{"compound": "Pt3RhCu2Al6", "space_group": "I4mm", "system": "+1% biaxial strain in the (001) plane", "method": "GGA-PBEsol", "lowest optical phonon at the zone centre (negative if imaginary) [cm⁻¹]": 36.77}